DFT results

Within r²SCAN, an O atom (bonded to 1 In, 2 Ga and 1 Zn; 3.28 Å from the defect) at interstitial H (charge -1; as a hydroxyl; nearest metals Zn at 2.5 Å, Zn at 2.6 Å, In at 2.6 Å, In at 2.8 Å and Ga at 2.9 Å) in non-crystalline InGaZnO4 (remark: not checked against measurements; a learned potential made the glass; metals trap two of the electrons, and in HSE06 such forms are almost never as stable as charge +1; includes a lasting rearrangement of the glass; without the cell's charged background, about 0.2 eV higher per unit of positive charge; with the core hole its sign may differ) is found to have an initial-state O 1s binding-energy shift (relative to its element's mean in the defect-free film) of 0.25 eV and an initial-state O 1s binding-energy shift (relative to the same atom without the defect) of -0.06 eV.